Simulation summary

## TiCrP8 (C2)
GGA-PBEsol results
atomic volume: 16 Å³/atom

## GaAl4P2As3 (I-4m2)
GGA-PBEsol results
remark: without LO-TO splitting
maximum zone-center phonon frequency (no LO-TO splitting): 428 cm-1

## TiAlCu3 (R3m), R3m ordering, 57% unlike pairs
BEEF-vdW results
density of electronic states g(E) within roughly 0.4 eV on either side of the Fermi level: 0.687 states/eV per atom
spin polarization near the Fermi level: 10.28 %
maximum site-projected spin moment: 0.209 μB

## TiPtO4 (Immm)
GGA-PBEsol results
density ρ: 7.997 g/cm^3
mean nearest-neighbour (NN) spacing: 1.952 Å
lattice parameter a: 6.466 Å
unit cell dimension b: 6.469 Å
cell parameter along the c axis: 12.19 Å

## Ga4Al3As7 (R3)
r²SCAN results
lattice parameter a: 10.61 Å
cell parameter along the c axis: 9.826 Å
density ρ: 4.596 g/cm^3
mean nearest-neighbour (NN) spacing: 2.455 Å

## Y6ScInN8 (P2/m)
revTPSS results
atomic volume: 14 Å³/atom

## InPtSi (Pnma)
r²SCAN results
heat of formation: -0.3 eV atom⁻¹

## MgGa2O4 (Pnma), +2.25% shear strain between [100] and [010]
M05 results
computed minimum direct band gap: 5.833 eV

## LaTa2Si2C (P4/mmm)
vdW-DF-cx results
remark: doubtful: it includes the strain energy of another functional's geometry
heat of formation: -0.7 eV atom⁻¹

## Sn2H7N3O2 (P-1)
LDA results
remark: doubtful
hole effective mass (harmonic mean over directions): 1.520 m₀

## PdS2O5 (C2/c), (010) biaxial strain, ε = -1.2%
rev-vdW-DF2 results
atomic volume: 14 Å³/atom

## TiAlO3 (R-3), (0001) biaxial strain, ε = +1%
mBEEF results
density of electronic states g(E) within roughly 0.2 eV on either side of the Fermi level: 0.403 states/eV per atom
spin polarization near the Fermi level: 100 %
maximum site-projected spin moment: 0.920 μB

## CaCoNi3O8 (R-3m)
r²SCAN results
magnetic moment per atom: 0.1 Bohr magnetons per atom

## Mg3Y2Lu2Co2 (C2/m), C2/m ordering, 42% unlike pairs
GGA-PBEsol results
atomic volume: 22 Å³/atom

## TaNbPd4 (Cmmm), (001) biaxial strain, ε = +1%
r²SCAN results
lattice parameter a: 4.800 Å
unit cell dimension b: 8.501 Å
cell parameter along the c axis: 4.719 Å
density ρ: 12.06 g/cm^3
mean nearest-neighbour (NN) spacing: 2.734 Å
shortest Nb nearest-neighbour distance: 2.735 Å

## La6Mn2InGaS14 (P3), alternating spin-up and spin-down (0001) planes
LDA results
remark: doubtful: it includes the strain energy of another functional's geometry
energy relative to the FM-initialized state: -150.1 meV per Mn atom

## YbPt5 (Cm), (001) biaxial strain, ε = -2%
GGA-PBEsol results
remark: doubtful
E_strained − E_unstrained: 15.30 meV atom⁻¹

## RbMgAgTe2 (Cmme)
HSE results
remark: doubtful: it includes the strain energy of another functional's geometry
heat of formation: -0.9 eV atom⁻¹

## Mg2SnO4 (C2/m), ε_[100] = +0.75%, uniaxial
PET-OMat-S (machine-learned potential) results
E_strained − E_unstrained: 0.296 meV atom⁻¹
σ (uniaxial, tension positive): 0.976 GPa

## Ta2Pd2AlIn (P-4m2)
HISS results
remark: doubtful
hole effective mass (harmonic mean over directions): 0.165 m₀

## NdNi4Cu (Cmmm)
GGA-PBEsol results
remark: doubtful: the run may have ended in a false, metastable or unconverged electronic or spin state
density of electronic states g(E) within roughly 0.2 eV on either side of the Fermi level: 2.428 states/eV per atom
spin polarization near the Fermi level: 77.08 %

## COSe (R3m), using the COS cell parameters
SevenNet-l3i5+D3(BJ) (machine-learned potential) results
bulk modulus: 11 GPa

## TiAlB4 (P6/mmm), (11-20) biaxial strain, ε = +3%
MS2 results
density of electronic states g(E) within roughly 0.4 eV on either side of the Fermi level: 0.217 states/eV per atom

## Ni2AuSn4 (R-3m), (11-20) biaxial strain, ε = +3.6%
GGA-PBEsol results
computed Eg: 0.0 eV

## CaZrPI (R3m)
GGA-PBEsol results
average vF: 1.902 10⁵ m/s

## MgCuO2 (Cmme)
MACE-MPA-0 (machine-learned potential) results
atomic volume: 10 Å³/atom

## VAu2 (Cmcm), ε_biax = -1.5% in the (001) plane, all other strains zero
HSE results
maximum site-projected spin moment: 2.339 μB

## HfTi4Se10 (P-3m1)
PET-MAD-S 1.6 (machine-learned potential) results
remark: doubtful: it includes the strain energy of another functional's geometry
heat of formation: -1.3 eV atom⁻¹

## AgNCO (Cm)
r²SCAN+rVV10 results
computed Eg: 2.6 eV

## Co2Ag2CuNi (C2/m)
GGA-PBEsol results
avg. NN distance at the Ni site (12 neighbors): 2.645 Å

## SnHgS2 (P3m1), 2 GPa
GGA-PBEsol results
remark: doubtful: the gap is so narrow that the bands may be inverted
hole effective mass (harmonic mean over directions): 0.492 m₀

## Fe2CoPt2Ni3 (Pmmm), 4 GPa
EAM (force field) results
atomic volume: 11 Å³/atom